We ran r2SCAN on YIr3Si2 in P6/mmm and found that its mean Bader charge on yttrium atoms is 1.89 e, its mean Bader charge on iridium atoms is -1.37 e and its mean Bader charge on silicon atoms is 1.11 e.
We ran r2SCAN on SrScPd$_{2}$Al in No. 119 and found that its mean Bader charge on strontium atoms is 1.35 e, its mean Bader charge on scandium atoms is 1.50 e, its mean Bader charge on palladium atoms is -1.93 e and its mean Bader charge on aluminum atoms is 1.01 e.